Calculated properties

When FeMn2LiO4 in Pmn2_1, #31 is calculated with r²SCAN+U, the maximum local moment m_max is 3.98 Bohr magnetons, the saturation magnetization is 0.60 T and the energetic preference for ferromagnetism over the lowest-lying alternative ordering is -206 meV per magnetic atom.
When Zn2OsC6N6 in P-31m, #162 is calculated with r2SCAN, the theoretical smallest direct gap is 2.85 eV.
We ran r2SCAN on VAlEu2O6 in Fm-3m, #225 and found that its maximum local moment m_max is 6.51 Bohr magnetons, its saturation magnetization is 1.51 T, its absolute value of the spin polarization at E_F is 100 % and its energetic preference for ferromagnetism over the lowest-lying alternative ordering is 20 meV per magnetic atom.
We ran r2SCAN on Ir3NiRe2 in P-62m, #189 and found that its net magnetization is 0.00 μB/atom.
We ran DD-RSH-CAM with spin-orbit coupling on PbCl2 in P-62m, #189 and found that its theoretical DD-RSH-CAM minimum direct gap minus fundamental gap is 0.00 eV.
When T2-Ta5SiB2 is calculated with PBE, the volume is 14.1 Å³ per atom.
We ran r2SCAN on CdNa2H4 in Ama2, #40 and found that its energy above the lowest-energy combination of other phases is 40 meV atom⁻¹.
When Nb2CuAcO7 in P2/m, #10 is calculated with r2SCAN, the volume is 14.8 Å³ per atom.